Computed values

Na2N3I [P4/mbm] by GGA-PBEsol -> bulk modulus 25 GPa
ZnAgNiY [R3m, rhombohedral] by SevenNet-l3i5 (machine-learned potential) -> bulk modulus 79 GPa
PtNiSi [P42/mmc] by MACE-MPA-0 (machine-learned potential) -> bulk modulus 174 GPa
MnAu5 [Cmmm] by GGA-PBEsol -> bulk modulus 163 GPa
LiK2CsCl4 [Cmmm, orthorhombic] by HISS+SOC -> bulk modulus 19 GPa
Nb6CN5 [Amm2, orthorhombic] by GGA-PBEsol -> bulk modulus 300 GPa
CoIrV [P63/mmc, hexagonal] by HSE -> bulk modulus 320 GPa
LiSb3O4Cl2 [Amm2, orthorhombic] by PBE0 -> bulk modulus 51 GPa
InZnNi2Pt2Sc2 [P-4m2, tetragonal] by MACE-MPA-0 (machine-learned potential) -> bulk modulus 132 GPa
CuCoMn3Zr [R3m, rhombohedral] by SevenNet-l3i5 (machine-learned potential) -> bulk modulus 147 GPa
AlSnNaF6 [P1, triclinic] by PET-MAD-S 1.6+D3(BJ) (machine-learned potential) (remark: doubtful: it relaxed to a cell whose proportions differ from the given one's by over 8%) -> bulk modulus 27 GPa
YCr2Ga2C [P4/mmm] by PET-OMat-S (machine-learned potential) -> bulk modulus 134 GPa
Rh4ZrMg3 [P4/mmm, tetragonal] by GGA-PBEsol -> bulk modulus 143 GPa
Sn3RhIr2Mg3 [P-62m, hexagonal] by PET-OMAD-S (machine-learned potential) -> bulk modulus 120 GPa
Ag2HgSiSe4 [Pmn21] by GGA-PBEsol -> bulk modulus 55 GPa
ordered Sr0.25Ca0.75S [R-3m, rhombohedral] by GGA-PBEsol -> bulk modulus 59 GPa
Ag2RuSc2 [I4/mmm, tetragonal] by PET-OMat-S (machine-learned potential) -> bulk modulus 101 GPa
In2AlPSb2 [P3m1] by GGA-PBEsol -> bulk modulus 52 GPa
W3Nb [P4/mmm, tetragonal] by GGA-PBEsol -> bulk modulus 290 GPa
NiAuAgIn [I-4m2] by GGA-PBEsol -> bulk modulus 142 GPa
Sr3Bi2 [R-3] by PET-OMat-S (machine-learned potential) -> bulk modulus 25 GPa
AlTiN2 [I41/amd, tetragonal] by PET-OMat-S (machine-learned potential) -> bulk modulus 244 GPa
Pb3SnGe4 [P3m1, trigonal] by PET-MAD-S 1.6 (machine-learned potential) -> bulk modulus 44 GPa
TlCuMg4 [I422, tetragonal] by PET-OMat-S (machine-learned potential) -> bulk modulus 46 GPa
In3Ca [Pm-3m, cubic] by GGA-PBEsol -> bulk modulus 43 GPa
Hg3Zn4Se7 [I-4m2] by PET-OMAD-S (machine-learned potential) -> bulk modulus 57 GPa
RhRuCa2Ge2 [P-4m2, tetragonal] by GGA-PBEsol -> bulk modulus 76 GPa
Cu2AgBr4 [I-4, tetragonal] by PET-OMat-S (machine-learned potential) -> bulk modulus 14 GPa
ordered Mg0.6Zn0.4O [R-3m, rhombohedral] by rigid-ion Morse (force field) -> bulk modulus 177 GPa
SnSiS2Se2 [C2] by PET-OMAD-S (machine-learned potential) -> bulk modulus 17 GPa
Ga3AlCaO7 [P1, triclinic] by SevenNet-0 (machine-learned potential) -> bulk modulus 102 GPa
AgCd2BaGe [I4mm, tetragonal] by GGA-PBEsol -> bulk modulus 56 GPa